Simulation summary

bare Rh(111), surface Rh atom (bonded to H and 9 Rh, and to 2 B of the adsorbate; 0.1 Å above the adsorbate-free surface's top heavy atom) beside reacted B2H6 (split into B2H5 (on Rh) and H (on Rh)), coverage 1.01 per nm²; RPBE ΔSCF on r²SCAN+rVV10 geometries (remark: its lab check passed, but had no case like this; other products may be lower); core-level Rh 3d5/2 binding energy (from the Fermi level, calibrated to one measured line) 307.35 eV; core-level Rh 3d5/2 binding-energy shift (relative to the substrate's own line) 0.13 eV